Calculated properties

Task: estimate the r2SCAN meta-GGA result for Sr3P4O13 (P-1).
Answer: ρ 3.66 g/cm^3, energy relative to competing phases -1 meV/atom and cohesive energy 5.69 eV atom⁻¹